{"compound": "amorphous Ga-Zn oxide (Ga:Zn = 1:5)", "system": "O atom (bonded to 3 Ga at 1.86 to 2.11 Å), defect-free, quenched sample 6", "method": "HSE06 on r2SCAN geometries", "remark": "such values missed their lab check; a learned potential made the glass", "¹⁷O quadrupole coupling C_Q (eQV_zz/h) [MHz]": 4.06}
{"compound": "oxygen vacancy near the GeO2/Ge(001) interface", "system": "0.6 Å into the amorphous GeO2 from interface 1, total charge 0, reaction: among the atoms of Ge-Ge + HCl, a step that breaks Ge-Ge and O-H and forms Ge-Cl, Ge-O, Ge-H and Ge-O", "method": "r2SCAN+rVV10", "remark": "one path at one site in one model; a more direct path may be much lower; may include a change elsewhere in the stack; not checked against measurements", "forward activation energy [eV]": 0.43, "activation energy for the reverse reaction, E_a,r [eV]": 2.10}
{"compound": "4H-SiC", "space_group": "P63mc", "system": "Mg on Si's site next to P on C's site, 4H polytype, charge 0, spin 1/2, on the quasi-cubic site of C and the quasi-cubic site of Si, about Cs symmetry, nucleus: Si with 4 C at 1.87 to 1.91 Å, 1.88 Å from the atom with the most spin", "method": "DD-PBE0 on HSE06 geometries", "remark": "the isotropic part lacks core polarization", "²⁹Si isotropic hyperfine coupling constant [MHz]": 22.6, "anisotropic part b of the silicon-29 hyperfine interaction (where A∥ = a + 2b) [MHz]": -0.76}
{"compound": "α-Al2O3", "space_group": "R-3c", "system": "Ga on Al's site next to Y on Al's site, charge -1, spin 1/2, about C1 symmetry, nucleus: O with 3 Al at 1.83 to 1.97 Å and 1 Ga at 1.88 Å, 1.88 Å from the atom with the most spin", "method": "r2SCAN on HSE06 geometries", "remark": "this charge is never the stable one", "¹⁷O NQCC [MHz]": 2.30, "integrated spin magnetization in the atom's Voronoi volume [electrons]": 0.035}